DFT results

With r2SCAN+D3(BJ), we obtain for CO2-III (Cmce) (at 2 GPa) (remark: doubtful: two programs disagree under rVV10) a mh* (harmonic average over directions) of 2.385 m_0.
Calculations on SrPS4 (P-1, triclinic) with r²SCAN yield a mh* (harmonic average over directions) of 0.784 m_0.
With TASK, we obtain for BSb (boron antimonide) (P42/mnm, tetragonal) (+2.4% shear strain between [110] and [001]) a mh* (harmonic average over directions) of 0.241 m_0.
Calculations on BaZrPbO5 (C2/c, monoclinic) (+1% biaxial strain in the (100) plane) with PBEsol yield a mh* (harmonic average over directions) of 1.129 m_0, a strain energy Es of 1.658 meV/atom and an average in-plane stress (σxx + σyy)/2 (tensile > 0) of 1.897 GPa.